crystal, symmetry, system, functional, result, measured
Al2 Au1 Ti1, P4/mmm, -, GGA-PBEsol, crystal density 7.98 g cm⁻³; electronic DOS g(EF) 0.48 per eV per atom, -
Pd5 Sr3 Y2, P4/mmm, -, r²SCAN, crystal density 6.77 g cm⁻³; energy above the convex hull of competing phases 47 meV per atom; cohesive energy 4.10 eV per atom; electronic DOS g(EF) 0.45 per eV per atom, -
Cl6 Mg1 Pb1, R3, -, r2SCAN+rVV10, crystal density 3.54 g cm⁻³; cohesive energy 2.99 eV per atom, -
rhombohedral barium titanium oxide, -, -, r²SCAN, crystal density 5.94 g cm⁻³; energy above the convex hull of competing phases -40 meV per atom; cohesive energy 6.44 eV per atom, "BaTiO3 (tetragonal, P4mm): density 5.9988 g/cm³ (single crystal, 298 K)"
spinel CaY2S4, -, -, r²SCAN, crystal density 3.04 g cm⁻³; energy above the convex hull of competing phases 43 meV per atom; cohesive energy 5.54 eV per atom, "CaY2S4 (Yb3S4 type, Pnma): density 3.48 g/cm³ (low-temperature modification, X-ray)"
Sc6Pt8F3, Pm-3m, -, r2SCAN+rVV10, crystal density 4.29 g cm⁻³; cohesive energy 5.37 eV per atom; electronic DOS g(EF) 0.84 per eV per atom, -
Cr1 Fe1 K4 O8, Pmn21, -, r2SCAN+U, crystal density 2.84 g cm⁻³; energy above the convex hull of competing phases 36 meV per atom, -
Sb2 Te1 Th1, Cmcm, -, r2SCAN+rVV10, crystal density 8.13 g cm⁻³; energy above the convex hull of competing phases 58 meV per atom; cohesive energy 4.48 eV per atom; electronic DOS g(EF) 0.17 per eV per atom, -
Ca2 Li2 O3, R-3m, -, r²SCAN, crystal density 2.96 g cm⁻³; energy above the convex hull of competing phases 20 meV per atom; cohesive energy 4.93 eV per atom, -
Pt1 Te1, R-3m, -, optB86b-vdW, crystal density 11.57 g cm⁻³; energy above the convex hull of competing phases 0 meV per atom; electronic DOS g(EF) 0.51 per eV per atom, -
cubic CsSrCl3, Pm-3m, -, r2SCAN+rVV10, crystal density 3.05 g cm⁻³; energy above the convex hull of competing phases 36 meV per atom; cohesive energy 4.01 eV per atom, -
B2 Ni5, C2/c, -, r²SCAN, crystal density 8.26 g cm⁻³; energy above the convex hull of competing phases 1 meV per atom; cohesive energy 5.33 eV per atom; electronic DOS g(EF) 0.47 per eV per atom, -
Cu1 S2 Sc1, P3m1, -, r²SCAN, crystal density 3.96 g cm⁻³; energy above the convex hull of competing phases -30 meV per atom; cohesive energy 4.95 eV per atom, -
F4 Li2 Zn1, P4122, -, r²SCAN, crystal density 3.59 g cm⁻³; energy above the convex hull of competing phases 7 meV per atom; cohesive energy 4.08 eV per atom, -
Ti4AlGe7, I-4m2, -, r²SCAN, crystal density 6.32 g cm⁻³; energy above the convex hull of competing phases 9 meV per atom; cohesive energy 4.57 eV per atom; electronic DOS g(EF) 0.22 per eV per atom, -
tetragonal strontium titanium oxide, I4/mcm, -, rev-vdW-DF2, crystal density 5.10 g cm⁻³, SrTiO3 (Pm-3m): density 5.12 g/cm³ (293 K)
Ba3OTe, Pnma, -, r2SCAN+rVV10, crystal density 5.53 g cm⁻³; energy above the convex hull of competing phases 185 meV per atom; cohesive energy 4.24 eV per atom, -
Ta9Bi, C2/m, no spin, r2SCAN+rVV10, crystal density 16.06 g cm⁻³; cohesive energy 7.71 eV per atom; electronic DOS g(EF) 1.021 per eV per atom, -
Co2 Gd1 Ge2, I4/mmm, -, r²SCAN, crystal density 8.88 g cm⁻³; energy above the convex hull of competing phases 11 meV per atom; cohesive energy 4.77 eV per atom; electronic DOS g(EF) 0.49 per eV per atom, -
bismuth trichloride, Cmcm, -, r²SCAN, crystal density 4.96 g cm⁻³; energy above the convex hull of competing phases 10 meV per atom; cohesive energy 2.68 eV per atom, BiCl3 (Pna21): density 4.75 g/cm³ (printed as specific gravity); BiCl3 (phase not stated): cohesive energy 2.47 eV per atom (heats of formation)
Si4 Ta1 W1, P6222, non-spin-polarized, r²SCAN, crystal density 9.53 g cm⁻³; cohesive energy 6.11 eV per atom; electronic DOS g(EF) 0.204 per eV per atom, -
YAH (yttrium monoaluminate), -, -, r²SCAN, crystal density 4.63 g cm⁻³; energy above the convex hull of competing phases 115 meV per atom, "YAlO3 (perovskite, Pnma): density 5.37 g/cm³ (single crystal)"
half-Heusler MgCuBi, F-43m, -, r²SCAN, crystal density 7.66 g cm⁻³; energy above the convex hull of competing phases 29 meV per atom; cohesive energy 2.78 eV per atom; electronic DOS g(EF) 0.15 per eV per atom, -
F4 Li1 Ni1, C2/m, -, r²SCAN, crystal density 3.90 g cm⁻³; energy above the convex hull of competing phases 3 meV per atom; cohesive energy 4.02 eV per atom, -